bare Cu(111), surface Cu atom (bonded to 9 Cu, and to N of the adsorbate; 0.2 Å above the adsorbate-free surface's top heavy atom) beside reacted (3-dimethylaminopropyl)dimethylindium (split into C6H15InN (on Cu) and CH3 (on Cu)), coverage 1.14 per nm² | r2SCAN ΔSCF on r2SCAN+rVV10 geometries (remark: its lab check passed, but had no case like this; other products may be lower) | binding energy Eb of the copper 2p3/2 level with respect to the Fermi energy after calibration to one experimental line 932.43 eV | binding energy offset of the copper 2p3/2 photoemission peak from the substrate's own peak -0.37 eV | initial-state contribution to the Cu 2p3/2 core-level shift relative to the substrate peak -0.33 eV | final-state relaxation term in BE(Cu 2p3/2) − BE(substrate Cu 2p3/2) -0.04 eV